TiCuB (Cmcm), -0.75% biaxial strain in the (001) plane
functional: MACE-MPA-0 (machine-learned potential)
remark: without LO-TO splitting
maximum zone-center phonon frequency (no LO-TO splitting): 718 1/cm

Fe3Al2Si (P4/mmm)
functional: PBEsol
remark: doubtful: it relaxed to a cell whose proportions differ from the given one's by over 8%; without LO-TO splitting
maximum zone-center phonon frequency (no LO-TO splitting): 379 1/cm